{"formula": "Ag7Au5In2Sn2", "sg": "I-42m", "xc": "revPBE", "remark": "doubtful: it includes the strain energy of another functional's geometry", "energy of mixing from Ag6InSn and Au6InSn in the P4/mmm structure [meV/atom]": -34.21}